{"formula": "PbYb2Se4", "sg": "Pnma", "xc": "r2SCAN+rVV10", "states at the Fermi level per eV per atom of its element (Pb 6s)": 0.024, "states at the Fermi level per eV per atom of its element (Pb 6p)": 0.030, "states at the Fermi level per eV per atom of its element (Yb 5d)": 0.044, "states at the Fermi level per eV per atom of its element (Yb 4f)": 1.67, "states at the Fermi level per eV per atom of its element (Se 4p)": 0.34}
{"formula": "C8H23Cl2N3V", "sg": "Cc", "xc": "r2SCAN+rVV10", "mean electron mass [electron masses]": 26.00}
{"formula": "Ti2Fe3", "sg": "I4/mmm", "xc": "DFT-r2SCAN", "interband ε2 (3 eV)": 20, "interband ε2 (5 eV)": 8.9}
{"formula": "BiF3", "sg": "Pnma", "xc": "DFT-r2SCAN", "elastic constant (C44) [GPa]": 36.8, "elastic constant (C55) [GPa]": 65.9, "elastic constant (C66) [GPa]": 36.7}
{"formula": "Ac(OH)2Br", "sg": "P2_1/m", "xc": "DFT-r2SCAN", "mean Bader basin volume (Ac) [Å³]": 21.8, "mean Bader basin volume (O) [Å³]": 15.0, "mean Bader basin volume (H) [Å³]": 2.8, "mean Bader basin volume (Br) [Å³]": 35.4}
{"formula": "BaPdAl4", "sg": "Cmcm", "xc": "DFT-r2SCAN", "mean Bader charge (Ba) [e]": 1.00, "mean Bader charge (Pd) [e]": -3.16, "mean Bader charge (Al) [e]": 0.54}
{"formula": "Zr6NiSb2", "sg": "P-62m", "xc": "DFT-r2SCAN", "elastic constant (C11) [GPa]": 211, "elastic constant (C12) [GPa]": 80.1, "elastic constant (C13) [GPa]": 85.1, "elastic constant (C33) [GPa]": 172, "elastic constant (C44) [GPa]": 80.4}
{"formula": "ZrV4Mo5", "sg": "P4/mmm", "xc": "DFT-r2SCAN", "mean Bader basin volume (Zr) [Å³]": 14.5, "mean Bader basin volume (V) [Å³]": 10.9, "mean Bader basin volume (Mo) [Å³]": 18.6}
{"formula": "MgRh4Zn2Si", "sg": "P4/mmm", "xc": "DFT-r2SCAN", "energy of formation [eV per atom]": -0.67}
{"formula": "PdSn4S3", "sg": "Pm", "xc": "r2SCAN+rVV10", "unscreened plasma energy of free electrons [eV]": 3.38, "least unscreened plasma energy over polarisations [eV]": 0.90, "lowest plasmon [eV]": 16.33, "sunlight absorbed by an opaque piece [%]": 53, "daylight through a 10 nm film [%]": 22, "width of hyperbolic range [eV]": 0.37}
{"formula": "Ti2Mo2Ni", "sg": "I4/mmm", "xc": "DFT-r2SCAN", "elastic constant (C11) [GPa]": 357, "elastic constant (C12) [GPa]": 131, "elastic constant (C13) [GPa]": 113, "elastic constant (C33) [GPa]": 332, "elastic constant (C44) [GPa]": 74.0, "elastic constant (C66) [GPa]": 74.4}
{"formula": "Ag2Nb4O11", "sg": "Cc", "xc": "DFT-r2SCAN", "elastic constant (C44) [GPa]": 41.6, "elastic constant (C55) [GPa]": 36.9, "elastic constant (C66) [GPa]": 16.2, "elastic constant (C15) [GPa]": -10.4, "elastic constant (C25) [GPa]": -10.4, "elastic constant (C35) [GPa]": -18.0}
{"formula": "Ti4VRu3", "sg": "Pmmm", "xc": "DFT-r2SCAN", "log moment slope with log volume": 1.64, "hydrostatic bulk modulus [GPa]": 194}
{"formula": "TiPd6Au2", "sg": "C2/m", "xc": "DFT-r2SCAN", "mean Bader basin volume (Ti) [Å³]": 9.6, "mean Bader basin volume (Pd) [Å³]": 15.6, "mean Bader basin volume (Au) [Å³]": 17.8}
{"formula": "Na2Co(CO3)2", "sg": "P-1", "xc": "DFT-HSE06", "calculated band gap [eV]": 4.72}
{"formula": "CeErSe3", "sg": "Cmcm", "xc": "r2SCAN+rVV10", "energy of formation [eV per atom]": -2.21}